crystal & space group & functional & remark & result \\
\hline
SnTi3O8 & P2 & r²SCAN & - & electron effective mass 1.70 electron masses \\
Pd3NiCa2Sb4 & P-4m2 & r²SCAN & - & computed band gap 0.00 eV \\
Ni5YAs2 & Immm & r²SCAN & - & plasma frequency 3.23 eV; rms Fermi velocity 2.82 ×10⁵ m/s; resistivity times mean free path 15.6 ×10⁻¹⁶ Ω m²; lowest plasma frequency 3.08 eV; highest plasma frequency 3.32 eV; resistivity times mean free path along best axis 15.0 ×10⁻¹⁶ Ω m² \\
ZnPdMgBa & R3m & r²SCAN & - & elastic constant (C11) 76.9 GPa; elastic constant (C12) 44.8 GPa; elastic constant (C13) 18.8 GPa; elastic constant (C33) 59.8 GPa; elastic constant (C44) 9.5 GPa; elastic constant (C14) -3.3 GPa \\
CoP4O12 & P21 & HSE & - & computed band gap 1.40 eV \\
NpIn2Br4F2 & C2/m & r2SCAN+rVV10 & - & electron mass (along b) 6.9 m_e; electron mass (along [10−1]) 28 m_e \\
CaPtSn2 & Cmcm & r²SCAN & - & states at Fermi level with spin-orbit coupling 0.29 per eV per atom \\
In4Zr5Mg & P4/mmm & r²SCAN & - & interband ε2 (0.5 eV) 54; interband ε2 (0.75 eV) 32; interband ε2 (1 eV) 25; interband ε2 (1.25 eV) 18; interband ε2 (1.5 eV) 16; interband ε2 (2 eV) 15 \\
Sn2Mg & R-3m & r²SCAN & - & states at Fermi level with spin-orbit coupling 0.30 per eV per atom \\
P4ON6 & Pc & r²SCAN & - & volume 12.9 Å³ per atom \\
RuNiLa & Imma & r²SCAN & metallic, and in good metals electrons carry most of the heat & electronic thermal conductivity by Wiedemann Franz at 300 K 22 W/(m K); bulk over shear modulus 4.15; longitudinal sound speed 4.23 km/s; transverse sound speed 1.81 km/s; mean sound speed 2.04 km/s; Debye temperature 234 K; minimum lattice thermal conductivity 0.65 W/(m K) \\
CsSbBr6 & C2/m & r2SCAN+rVV10 shifted to the HSE06 gap & - & computed onset above band gap 0.25 eV; onset of direct absorption at 10 per μm 2.35 eV; direct absorption at 589 nm 4.5 per μm; efficiency of an ideal solar cell 0.5 μm thick by direct absorption 22.5 % \\